Calculated properties

orthorhombic Ru$_{7}$Ir in Cmm2; HSE06; calculated band-gap energy: 0.00 eV
trigonal Be$_{6}$Te$_{5}$O in P31m; r2SCAN; electron effective mass m*: 0.39 mₑ
Hf5In in P-62m; r2SCAN; formation energy per atom: -0.09 eV/atom
MoSi2-type Ti2Pd in I4/mmm; r2SCAN; lowest q = 0 optical phonon frequency ν$_{opt}$ (minus sign if imaginary): 153.7 1/cm
VNi6Bi in P4/mmm; LDA (remark: doubtful: the average over energy may be far from the value at the Fermi level itself, and can even change the other way); DOS near E$_{F}$ (about ±0.2 eV): 0.823 states/eV per atom
trigonal RbSnInCl$_{6}$ in P312; HSE06; cell volume per atom: 34.7 Å3/atom
LiAlS2 in P-4m2; HSE06; calculated E$_{g}$ (direct): 4.404 eV
cubic BeZn$_{3}$Te$_{4}$ in P$\bar{4}$3m, -1.5% biaxial strain in the (001) plane; BLYP+D3(BJ)-ATM (remark: without LO-TO splitting); maximum zone-center phonon frequency (no LO-TO splitting): 442 1/cm
orthorhombic Cr$_{5}$Te in Cmmm, at 8 GPa; optB88-vdW; DOS near E$_{F}$ (about ±0.2 eV): 0.844 states/eV per atom
trigonal SrCaNI in P$\bar{3}$m1; PET-MAD-S 1.6 (machine-learned potential); B$_{0}$: 48 GPa
tetragonal YAgZnAl$_{2}$ in I4mm, on the lattice of YCuZnAl2; PBEsol; DOS near E$_{F}$ (about ±0.2 eV): 0.395 states/eV per atom
tetragonal HfZrLi$_{2}$ in P4mm, on the lattice of HfZrAg2; MACE-MPA-0 (machine-learned potential) (remark: doubtful: it relaxed to a cell whose proportions differ from the given one's by over 8%); lowest q = 0 optical phonon frequency ν$_{opt}$ (minus sign if imaginary): 127.5 1/cm
monoclinic Cu$_{2}$CdIn$_{2}$Se$_{3}$S$_{2}$ in Cm; r2SCAN; formation energy per atom: -0.62 eV/atom
monoclinic WMo in P2$_{1}$/m; r2SCAN; formation energy per atom: 0.00 eV/atom
LaCu2Si2 in Fmmm; WC; DOS near E$_{F}$ (about ±0.4 eV): 0.292 states/eV per atom
tetragonal Ca$_{2}$PtN$_{2}$ in I4/mmm; r2SCAN-L; cell volume per atom: 15.9 Å3/atom